Within DFT (PBE), WIrO4 (Cmmm) is found to have a cell parameter a of 6.603 Å, a unit-cell parameter b of 6.758 Å, a lattice parameter c of 3.048 Å, a mass per unit volume of 10.74 g/cm³, an average nearest-neighbor distance of 1.987 Å and a minimum nearest-neighbour distance of 1.942 Å.
Within r²SCAN+rVV10, triclinic VCrP₂Se₈ (P1) is found to have a cell parameter a of 6.439 Å, a unit-cell parameter b of 6.921 Å and a lattice parameter c of 6.921 Å.
Within DFT (PBEsol), γ′-Co₃Al is found to have a cell parameter a of 3.530 Å, a mass per unit volume of 7.694 g/cm³, an average nearest-neighbor distance of 2.496 Å and a minimum nearest-neighbour distance of 2.496 Å.
O substituting for N (next to 6 Mo) in Mo3CrN4 (P-6m2) (1 in 16) was studied in DFT (PBE) (remark: doubtful), where its cell parameter a equals 2.818 Å, its lattice parameter c equals 11.23 Å, its average distance from the dopant site to its 6 nearest neighbors equals 2.225 Å and its lattice volume change on a per-atom basis equals 0.488 %.
Within DFT (PBE), B substituting for C in trigonal TaVC (P3m1) (1 out of 9) is found to have a cell parameter a of 3.031 Å, a lattice parameter c of 4.754 Å, an average distance from the dopant site to its 6 nearest neighbors of 2.159 Å and a lattice volume change on a per-atom basis of 0.598 %.
Bi substituting for Si in trigonal VSi₂ (P3₁12) (1 out of 18) was studied in r2SCAN meta-GGA, where its cell parameter a equals 4.601 Å, its lattice parameter c equals 6.404 Å, its average distance from the dopant site to its 10 nearest neighbors equals 2.711 Å and its lattice volume change on a per-atom basis equals 4.427 %.
Bi substituting for Sn (site 4 of 4) in trigonal Sn₄S₅Se₃ (P3m1) (doped with 25% bismuth) was studied in PBE+D3(BJ), where its cell parameter a equals 3.746 Å, its lattice parameter c equals 23.81 Å, its average distance from the dopant site to its 6 nearest neighbors equals 2.830 Å and its lattice volume change on a per-atom basis equals 2.025 %.
Within DFT (PBE), cubic AgCuNiAl (F-43m) is found to have a cell parameter a of 6.015 Å.
hcp Mg was studied in DFT (PBEsol), where its cell parameter a equals 3.175 Å, its lattice parameter c equals 5.153 Å, its mass per unit volume equals 1.794 g/cm³, its average nearest-neighbor distance equals 3.162 Å and its average distance between Mg and its 12 nearest neighbours equals 3.169 Å. In the lab, it shows a = 3.21, c = 5.21 Å (cph) and a density of 1.741 g/cm³ (printed as specific gravity).
tetragonal Nb₂Mo₃ (I4/mmm) was studied in r2SCAN meta-GGA, where its cell parameter a equals 3.198 Å, its lattice parameter c equals 16.13 Å, its mass per unit volume equals 9.536 g/cm³, its average nearest-neighbor distance equals 2.759 Å and its minimum nearest-neighbour distance equals 2.748 Å.
orthorhombic Ni₂InSb (Pmn2₁) was studied in DFT (PBE), where its cell parameter a equals 3.816 Å, its unit-cell parameter b equals 6.154 Å, its lattice parameter c equals 5.796 Å, its mass per unit volume equals 8.635 g/cm³, its average nearest-neighbor distance equals 2.577 Å and its minimum nearest-neighbour distance equals 2.515 Å.
GeSi3 (C2/m) was studied in DFT (PBE), where its cell parameter a equals 13.00 Å, its unit-cell parameter b equals 3.920 Å, its lattice parameter c equals 6.783 Å, its mass per unit volume equals 3.062 g/cm³, its average nearest-neighbor distance equals 2.385 Å and its β angle of the conventional unit cell equals 100.1 degrees.
A-type Sc₂O₃ was studied in DFT (PBEsol), where its cell parameter a equals 3.362 Å and its lattice parameter c equals 5.550 Å.
Fe substituting for Pt (next to 2 S and 2 Te) in PdPt3S3Te (Pm) (8.33% Fe) was studied in DFT (PBEsol), where its cell parameter a equals 6.276 Å, its unit-cell parameter b equals 3.545 Å, its lattice parameter c equals 7.104 Å, its average distance from the dopant site to its 4 nearest neighbors equals 2.413 Å and its lattice volume change on a per-atom basis equals -1.866 %.
N substituting for O (next to 4 Pb) in tetragonal PbSnO₂ (P4/nmm) (6.25% N doping, +1.6% biaxial strain in the (001) plane) was studied in PBE+D3(BJ), where its cell parameter a equals 3.994 Å, its lattice parameter c equals 9.618 Å, its average distance from the dopant site to its 4 nearest neighbors equals 2.296 Å and its lattice volume change on a per-atom basis equals -0.444 %.
Within DFT (PBEsol), triclinic Si₃GeSn₂ (P1) is found to have a cell parameter a of 4.128 Å, a unit-cell parameter b of 7.166 Å and a lattice parameter c of 10.86 Å.
Within DFT (PBEsol), tetragonal Tl₂SbBi (P4/mmm) is found to have a cell parameter a of 4.666 Å and a lattice parameter c of 5.371 Å.
Within DFT (PBEsol), Sb substituting for Te (next to 6 Sn) in tetragonal PbSn₄SeTe₄ (I4/mmm) (doped with 12.5% antimony) is found to have a cell parameter a of 4.399 Å, a lattice parameter c of 31.30 Å, an average distance from the dopant site to its 6 nearest neighbors of 3.099 Å and a lattice volume change on a per-atom basis of -0.840 %.
Within PBE+D3(BJ), P substituting for Te (next to 2 Bi and 1 Sb) in triclinic Sc₂BiSbSe₄Te₂ (P1) (1 out of 6) is found to have a cell parameter a of 3.969 Å, a unit-cell parameter b of 6.875 Å, a lattice parameter c of 9.832 Å, an average distance from the dopant site to its 3 nearest neighbors of 2.644 Å and a lattice volume change on a per-atom basis of -2.225 %.
Se substituting for Sb in tetragonal In₃As₂Sb (I-4m2) (1 out of 5) was studied in r2SCAN meta-GGA, where its cell parameter a equals 4.412 Å, its lattice parameter c equals 18.87 Å, its average distance from the dopant site to its 4 nearest neighbors equals 2.767 Å and its lattice volume change on a per-atom basis equals -0.440 %.
Mn substituting for Ti in C54 TiSi₂ (-3% biaxial strain in the (010) plane, 1/12 doping) was studied in DFT (PBE), where its cell parameter a equals 4.663 Å, its unit-cell parameter b equals 8.302 Å, its lattice parameter c equals 8.262 Å, its average distance from the dopant site to its 10 nearest neighbors equals 2.594 Å and its lattice volume change on a per-atom basis equals -0.598 %.
A (100) thin film of SiO₂ (with a thickness of about 8 Å) was studied in DFT (PBE), where its cell parameter a equals 5.074 Å, its unit-cell parameter b equals 7.074 Å, its average nearest-neighbor distance equals 1.638 Å and its thickness between the outermost atoms equals 4.627 Å.
rhombohedral ScCu₃Se₃ (R-3) was studied in DFT (PBEsol), where its cell parameter a equals 6.728 Å and its lattice parameter c equals 18.93 Å.
Within rev-vdW-DF2, monoclinic SnGeSeTe (P2₁/m) is found to have a cell parameter a of 4.743 Å, a unit-cell parameter b of 4.149 Å, a lattice parameter c of 11.44 Å, a mass per unit volume of 5.871 g/cm³, an average nearest-neighbor distance of 2.732 Å and a β angle of the conventional unit cell of 90.52 degrees.
Within r2SCAN meta-GGA, In substituting for Cd (site 2 of 4) in Cd4S3Se (P3m1) (25% In) is found to have a cell parameter a of 4.322 Å, a lattice parameter c of 13.55 Å, an average distance from the dopant site to its 4 nearest neighbors of 2.606 Å and a lattice volume change on a per-atom basis of 4.119 %.
Within DFT-LDA, δ-TiN is found to have a cell parameter a of 4.172 Å, a mass per unit volume of 5.662 g/cm³, an average nearest-neighbor distance of 2.086 Å and an average distance between Ti and its 6 nearest neighbours of 2.086 Å. Measurements on it find a = 4.244 Å and a density of 5.43 g/cm³ (theoretical density).
Within DFT (PBE), Heusler Ru₂FeSi is found to have a cell parameter a of 5.904 Å.
Ga substituting for Si (site 3 of 4) in HfTiSi4 (Amm2) (5% Ga) was studied in DFT (PBE), where its cell parameter a equals 3.621 Å, its unit-cell parameter b equals 3.621 Å, its lattice parameter c equals 14.14 Å, its average distance from the dopant site to its 8 nearest neighbors equals 2.683 Å and its lattice volume change on a per-atom basis equals 0.487 %.
trigonal InAlAsSb (P3m1) was studied in r2SCAN meta-GGA, where its cell parameter a equals 4.327 Å and its lattice parameter c equals 21.38 Å.
As substituting for Sb (next to 6 Cr) in trigonal Cr₃NiSb₄ (P-3m1) (doped with 6.25% arsenic) was studied in DFT (PBEsol), where its cell parameter a equals 3.908 Å, its lattice parameter c equals 11.13 Å, its average distance from the dopant site to its 6 nearest neighbors equals 2.512 Å and its lattice volume change on a per-atom basis equals -1.692 %.
bcc Cr was studied in DFT (PBE) (remark: doubtful), where its cell parameter a equals 2.846 Å. In experiments on Cr (Im-3m), a = 2.89 Å (bcc).
Within DFT (PBE), S substituting for N (site 5 of 6) in monoclinic InGaAl₄N₆ (Cm) (doped with 16.7% sulfur) is found to have a cell parameter a of 12.40 Å, a unit-cell parameter b of 3.223 Å, a lattice parameter c of 8.128 Å, an average distance from the dopant site to its 4 nearest neighbors of 2.371 Å and a lattice volume change on a per-atom basis of 11.71 %.